bare W(110), surface W atom (bonded to 10 W, and to Ga of the adsorbate; level with the adsorbate-free surface's top heavy atom) beside intact adsorbed GaMe3, coverage 0.88 per nm²
functional: r2SCAN+rVV10
remark: at best metastable, as a reacted form is lower
smallest bond length d(W–W): 2.65 Å
longest W-W bond distance: 3.27 Å
length of the W-Ga bond to the adsorbed species: 2.73 Å